Simulation summary

formula; case; method; ΔE vs. the undeformed cell [meV/atom]; average in-plane stress (tensile positive) [GPa]
monoclinic CoGe; -2.4% equibiaxial strain in (001); PET-OMat-S (machine-learned potential); 13.92; -7.121